Simulation summary

Task: estimate the r²SCAN result for Be4Li2SiP2 (space group I4/mmm).
Answer: magnetization M 0.0 μ_B/atom

Task: estimate the HSE06+D3 result for WAlO5 (space group C2221).
Answer: magnetization M 0.0 μ_B/atom

Q: What does r²SCAN give for VCo3Be2 (space group Pmma)?
A: The magnetization M is 0.0 μ_B/atom.

Q: What does r2SCAN+U give for CoBiSrSbO6 (space group P21)?
A: The magnetization M is 0.0 μ_B/atom.

Q: What does r²SCAN give for Y5ThCo3C6 (space group Imm2)?
A: The magnetization M is 0.0 μ_B/atom.

Task: estimate the r²SCAN result for Mn2CoZn (space group P4mm) (remark: the magnetic order is undecided).
Answer: magnetization M 0.3 μ_B/atom

Q: What does r²SCAN give for Na2Ca4Ni3ScO12 (space group C2)?
A: The magnetization M is 0.0 μ_B/atom.

Task: estimate the r²SCAN result for PaCoO4 (space group I41/amd).
Answer: magnetization M 0.0 μ_B/atom

Task: estimate the r²SCAN result for half-Heusler NiZrGe (space group F-43m).
Answer: magnetization M 0.0 μ_B/atom

Q: What does r²SCAN give for Cu2MnBaGe (space group P4/nmm)?
A: The magnetization M is 0.0 μ_B/atom.

Task: estimate the r2SCAN+U result for InCoBaO4 (space group P1) (remark: the magnetic order is undecided).
Answer: magnetization M 0.2 μ_B/atom

Task: estimate the r2SCAN+rVV10 result for Cr2SiOSe4 (space group R3m) (remark: the magnetic order is undecided).
Answer: magnetization M 0.8 μ_B/atom

Q: What does r²SCAN give for Sc3MgSi (space group P21/c) (remark: the magnetic order is undecided)?
A: The magnetization M is 0.1 μ_B/atom.

Task: estimate the r2SCAN+rVV10 result for PtPdSr2 (space group Amm2).
Answer: magnetization M 0.0 μ_B/atom

Task: estimate the r²SCAN result for Si4CN4 (space group P21).
Answer: magnetization M 0.0 μ_B/atom

Q: What does r²SCAN give for Co4Mn2SiP (space group P4/mmm)?
A: The magnetization M is 1.4 μ_B/atom.

Task: estimate the r2SCANh result for TaTiGaO6 (space group P42nm).
Answer: magnetization M 0.0 μ_B/atom

Task: estimate the r2SCAN+U result for ZnCu7O6 (space group C2/m).
Answer: magnetization M 0.0 μ_B/atom

Task: estimate the r2SCAN+rVV10 result for MgSb5 (space group P3m1).
Answer: magnetization M 0.0 μ_B/atom

Q: What does r2SCAN+U give for Mo2LaO6 (space group Pc)?
A: The magnetization M is 0.0 μ_B/atom.

Q: What does r2SCAN+rVV10 give for YAl3S6 (space group Cc)?
A: The magnetization M is 0.0 μ_B/atom.

Task: estimate the r²SCAN result for CoFeNb2 (space group Fm-3m).
Answer: magnetization M 0.8 μ_B/atom

Q: What does r2SCAN+U give for Nb2TiO5 (space group R-3) (remark: the magnetic order is undecided)?
A: The magnetization M is 0.0 μ_B/atom.

Q: What does r²SCAN give for CuGa (space group P4/mmm)?
A: The magnetization M is 0.0 μ_B/atom.